breakdown of CHNC already adsorbed on molybdenum (111) into HCN* and adsorbed C was studied in rev-vdW-DF2 (remark: this method missed its lab check), where its Ea from the adsorbed reactant equals 1.00 eV.
The point defect Ta_i in zinc-blende GaSb (space group F-43m) (Δμi = 0 for all elements, relative to the elemental phases) was studied in HSE06 (remark: an unsure finite-size correction; a lower state may be missing; a hybrid suits this metal reservoir poorly; not checked against measurements), where its defect formation energy E^f for a mid-gap Fermi level equals 3.60 eV, its stable charge state q at midgap EF equals 2 e, its formation energy in the +2 charge state with the Fermi level at the valence band maximum equals 2.72 eV, its formation energy in the +1 charge state with the Fermi level at the valence band maximum equals 3.21 eV and its formation energy in the 0 charge state with the Fermi level at the valence band maximum equals 3.98 eV.
Within r²SCAN+rVV10, one Bi atom on free-standing monolayer 1H-WSe2 with two Se vacancies, one in each face and as close as they can be (remark: this method missed its lab check) is found to have a −ΔE_ads at the most stable site, relative to the free atom of 2.29 eV, a relative energy of the permeation transition state (reference: isolated atom) of 0.70 eV, a most favorable site energy measured from bulk bismuth of 0.25 eV, an energy relative to bulk Bi at the transition state for passing through of 3.25 eV, a most favourable site energy, adatom on the perfect sheet taken as zero of -2.00 eV and an energy of the penetration transition state referenced to the adatom on the pristine sheet of 0.99 eV.
Within ωB97M-V//ωB97X-D3(BJ), the splitting of a free GeF(OH) molecule into neutral Ge(OH) and F fragments (remark: not checked against measurements) is found to have a bond cleavage energy at 0 K of 5.67 eV.
Within DD-RSH-CAM, the point defect Mo_i in ZB AsGa (remark: a lower state may be missing; spin-orbit coupling matters here, and is left out; less sure for a partly filled d or f shell; this method missed its lab check) is found to have a (2+/1+) double donor level above the valence band of 0.41 eV, a (2+/1+) double donor level below the conduction band of 1.16 eV, a (1+/0) donor level above the valence band of 0.86 eV and a (1+/0) donor level below the conduction band of 0.71 eV.
Within LAK on r²SCAN geometries, bulk SiGe (F-43m) in which 3.7% of the silicon sites are occupied by nitrogen (impurity density 8.7×10²⁰ cm⁻³) (ordered alloy, neutral dopants in a periodic supercell, undoped r2SCAN lattice parameters, without SOC) (remark: not checked against measurements) is found to have a computed average in-gap impurity band energy relative to the VBM of 0.54 eV, a computed bottom of the impurity band in the band gap, measured from the valence band maximum of -0.07 eV, a computed upper edge of the in-gap impurity band relative to the VBM of 0.96 eV, a filling factor of the impurity band within the energy gap of 50 %, a N contribution to the impurity band in the band gap of 15 % and an in-gap IB weight on the NN atoms of N of 39 %.
An Al atom (bonded to 3 Cl, and to 2 Ru and Al of the surface) of intact adsorbed AlCl3 on bare (110) face of RuAl (surface coverage 1.00 nm⁻²) was studied in r²SCAN ΔSCF on r²SCAN+rVV10 geometries (remark: its lab check passed, but had no case like this; its calibration, in a metal, may not carry over; at best metastable, as a reacted form is lower), where its binding energy Eb of the aluminum 2p3/2 level with respect to the Fermi energy after calibration to one experimental line equals 73.93 eV.
Within unimolecular rate theory on PBE0-D3(BJ), gaseous WCl5 (10 Pa in 100 Pa of N2) (remark: the same calculation in ωB97M-V missed its lab check on main-group rates; spin-orbit coupling is treated only roughly) is found to have a decadic logarithm of the maximum total rate coefficient for single-step unimolecular decomposition in s⁻¹ at 100 °C of -20.5, a decadic logarithm of the maximum total rate coefficient for single-step unimolecular decomposition in s⁻¹ at 200 °C of -12.7, a decadic logarithm of the maximum total rate coefficient for single-step unimolecular decomposition in s⁻¹ at 300 °C of -7.7, a decadic logarithm of the maximum total rate coefficient for single-step unimolecular decomposition in s⁻¹ at 400 °C of -4.2 and a lower bound on the temperature at which the total one-step unimolecular decomposition rate reaches 0.01 s⁻¹ of 495 °C.
The reaction OH(surface) + HCl(g) → Cl(surface) + H2O(g) on hydroxylated α-Al2O3(0001), with 15.3 bridging OH per nm², after replacing 0.7 OH per nm² by Cl (1.37 nm² cell) was studied in (RPA+rSE)@PBEsol//r²SCAN+rVV10 (remark: not checked against measurements), where its integral reaction energy at this coverage, averaged from zero coverage equals 0.42 eV.
Within LDA on r²SCAN+rVV10 geometries, a freestanding (101)-oriented HfO2 thin film 8 cation layers thick, cut from the ferroelectric orthorhombic Pca2_1 phase (polar axis ∥ c, 1×2 cell (73 Å²), F⁻ added on the (+) face and O→F substitution on the (−) face, 1 each per cell) (remark: not checked against measurements) is found to have a parent bulk phase energy with the monoclinic (P21/c) bulk set to zero of 48.6 meV per cation and an E_vac(P+ face) − E_vac(P− face) of -1.38 eV.
The reaction In (adatom) + Si (top layer) → In (top layer) + Si (adatom) (an adatom's exchange into the top layer) on clean strained-Si (001) surface (2×1, −3.0% in-plane strain) (periodic surface cell, 2.22 nm²) was studied in rev-vdW-DF2//r²SCAN+rVV10 (remark: not checked against measurements), where its activation energy equals 1.48 eV, its reverse reaction barrier equals 0.41 eV and its overall energy barrier (largest rise from any state to a later one) equals 1.52 eV.
C migration by the interstitial mechanism in CuAl2 (space group I4/mcm) (at the highest saddle for diffusion in three dimensions, C next to 2 Al and 2 Cu) was studied in r2SCAN, where its vibrational quantum of C for the lower of two modes orthogonal to the reaction coordinate (rigid host) equals 50 meV and its vibrational quantum of C for the higher of two modes orthogonal to the reaction coordinate (rigid host) equals 102 meV.